Calculated properties

- homogeneous gas reaction of WO2Cl2 with CO yielding WOCl2 and CO2 by transfer of an oxygen atom: transition-state theory with Eckart tunneling on ωB97M-V//ωB97X-D3(BJ) (remark: this method missed its lab check on rates; needs a change of spin, so may be far slower; strong spin-orbit coupling is left out) log10 of the rate constant in cm³ molecule⁻¹ s⁻¹ (100 °C, singlet path, high-pressure limit) -30.0, log10 of the rate constant in cm³ molecule⁻¹ s⁻¹ (200 °C, singlet path, high-pressure limit) -26.5, log10 of the rate constant in cm³ molecule⁻¹ s⁻¹ (300 °C, singlet path, high-pressure limit) -24.2, log10 of the rate constant in cm³ molecule⁻¹ s⁻¹ (400 °C, singlet path, high-pressure limit) -22.6
- C40 VSi2 (space group P6222), (0001) top surface, current along [11-20], single crystal with fully diffuse surfaces: r²SCAN + a Boltzmann size-effect model (remark: not checked against measurements; its bulk resistivity comes from a calculation that missed its lab check) square-wire resistivity at 295 K (5 nm wide) 99.9 μΩ cm, square-wire resistivity at 295 K (10 nm wide) 84.7 μΩ cm, square-wire resistivity at 295 K (20 nm wide) 76.9 μΩ cm
- OH-terminated anatase TiO2(001) (4.7 terminal OH nm⁻²), surface Ti atom (bonded to 5 O, and to N of the adsorbate; 1.5 Å below the adsorbate-free surface's top heavy atom) beside intact adsorbed SiMe3(NMe2), 0.78 nm⁻² coverage: HSE06 ΔSCF on r²SCAN+rVV10 geometries (remark: its lab check passed, but had no case like this; the real surface's full reconstruction is left out; at best metastable, as a reacted form is lower; less sure for a transition metal in a compound) core-level Ti 2p3/2 binding-energy shift (relative to the substrate's own line) -0.24 eV
- alpha-alumina (space group R-3c, rhombohedral), pair made of a carbon atom occupying an aluminum lattice site and a hydrogen interstitial, charge -1, spin 1/2, about C1 symmetry, nucleus: Al with 6 O at 1.83 to 2.02 Å, 2.94 Å from the atom with the most spin: DFT-HSE06 (remark: this charge is never the stable one; the isotropic part lacks core polarization) isotropic ²⁷Al hyperfine coupling a 7.60 MHz, axial ²⁷Al hyperfine coupling b (A∥ = a + 2b) 1.05 MHz